Q: What does TASK give for a regular O atom (as a self-trapping site) near the interface of amorphous Al2O3 on amorphous InGaZn4O7 (at a depth of 2.5 Å in amorphous InGaZn4O7 from interface 2, 3-fold coordinated by In) (remark: one site in one model; shallow levels aren't counted)?
A: The stable charge state q for any E_F in the a-InGaZn4O7 gap is 0.00 e.

Task: estimate the PBEsol result for a cluster of 5 Pt atoms on the bare TiC(100) surface (most stable structure located, not reacted with the substrate) (remark: the same calculation in r2SCAN+rVV10 missed its lab check; a larger cell may hold a lower, longer shape; the program warned about an electronic state).
Answer: cluster binding energy per atom with respect to atoms in vacuum (> 0 if bound) 5.87 eV

Task: estimate the HSE06 result for the Ca–Ta complex (CaHf–TaHf) in monoclinic hafnium oxide (space group P21/c) (charge -2, spin 1/2, about C1 symmetry, nucleus: Ca with 7 O at 2.21 to 2.42 Å, part of the defect, 3.28 Å from the atom with the most spin) (remark: the isotropic part lacks core polarization).
Answer: a_iso for calcium-43 -0.37 MHz and anisotropic ⁴³Ca hyperfine constant b (A∥ = a + 2b) -0.14 MHz

Task: estimate the r2SCAN+rVV10 on rescaled r2SCAN geometries result for S_i diffusion in tetragonal niobium trialuminide (space group I4/mmm) (remark: not checked against measurements; reaching this path from the most stable site may cost more).
Answer: 3D migration energy barrier E_m without zero-point correction 1.18 eV and activation energy for three-dimensional migration including r2SCAN zero-point energy 1.15 eV

Q: What does ωB97X-D3(BJ) give for the transition state of the gas-phase protolysis RhF6 + H2O2 → Rh(OOH)F5 + HF (doublet path)?
A: The H···F separation in the nascent bond is 0.94 angstrom and the BO_Mayer(H–F) of the forming bond is 0.90.

Task: estimate the rev-vdW-DF2 result for the band of the antisymmetric deformation of SiH3 bonded to Si (2 modes per cell) at the reacting site after the step Si2H6(g) → SiH3* + SiH3* (at the two atoms of one dimer (bare Si and bare C)) on Si(001)-2×1 with all other surface sites capped by H (computational cell 2.4 nm² in area) (remark: the product may have lower forms).
Answer: intensity-weighted band center in the harmonic approximation 904 cm-1

Q: What does ωB97M-V//ωB97X-D3(BJ) give for the gas-phase reaction CoCl2(AsH3)⁻ (weakly bound complex) → CoCl2⁻ + AsH3 (remark: not checked against measurements)?
A: The ΔE of dissociation at 0 K is 0.14 eV.

Task: estimate the r2SCAN+rVV10 result for a shorted capacitor of polar (Pca21) ZrO2 (001) between N-ended HfN(111) electrodes (8 cation planes thick, rock-salt HfN strained to fit the film, abrupt single-domain model, polarization counted from cubic fluorite, planes counted from the interface that the polarization points away from) (remark: not checked against measurements; an electrode reconstructed).
Answer: layer-resolved density of states at E_F for cation layer 1 9.8e-05 per eV per cation, layer-resolved density of states at E_F for cation layer 2 5.9e-06 per eV per cation, layer-resolved density of states at E_F for cation layer 3 4.6e-07 per eV per cation, layer-resolved density of states at E_F for cation layer 4 2.8e-07 per eV per cation, layer-resolved density of states at E_F for cation layer 5 3.2e-06 per eV per cation and layer-resolved density of states at E_F for cation layer 6 3.9e-05 per eV per cation

Q: What does rev-vdW-DF2 give for Ni(CH3CH(CH3)NC(CH3)NC(CH3)CH3)(iPr-amd) adsorbed on Al-terminated NiAl(100) (iPr-amd: N,N'-diisopropylacetamidinate)?
A: The Bader net charge Q_ads is -3.43 e, the ΔΦ upon adsorption (1 adsorbate per 1.49 nm²) is -1.18 eV and the harmonic ν_max of the adsorbate is 3075 cm-1.

Q: What does r2SCAN+rVV10 give for a free-standing (112) slab of tetragonal (P42/nmc) Hf0.5Zr0.5O2 with 8 cation layers (indexing cell: 3.6 × 3.6 × 5.2 Å, cation order: alternating Hf/Zr planes, NH3 coverage: 1 per 37 Å² cell on each face) (remark: not checked against measurements; it may have no barrier to the lower form; only metastable)?
A: The surface energy γ (mean of both faces, relative to the crystal and free NH3 at 0 K) is 1.21 J m-2, the energy with respect to the bulk monoclinic (P21/c) phase and isolated NH3 at 0 K is 441.9 meV per cation and the ΔE above the lowest-energy configuration found for the same film is 38 meV per cation.

Task: estimate the r2SCAN + transition-state theory result for interstitial H in amorphous In-Zn oxide (In:Zn = 5:1) (174-atom sample no. 4) (remark: a learned potential made the glass; not checked against measurements).
Answer: ratio of proton to deuteron diffusivity at 100 °C 2.8

Q: What does rev-vdW-DF2 give for the reaction AlHCl2* → AlHCl* + Cl* on Al/Cu-terminated η2-CuAl(001) (axes b < c < a)?
A: The length of the breaking Al-Cl bond in the transition state is 3.31 angstrom, the ν‡ (magnitude of the imaginary frequency, fixed slab) is 78 cm-1, the net adsorbate charge at the transition state from Bader analysis is -1.42 e and the ΔZPE‡ (forward) is 0.00 eV.